crystal; symmetry; case; theory; result
W3BC; Cmcm; (131) surface; r2SCAN meta-GGA; surface energy 2.8 J/m2
CaC2-type BaO2; -; -; the study of doping limits (r2SCAN, against HSE06's band edges); p-type doping limit above the valence-band top 0.42 eV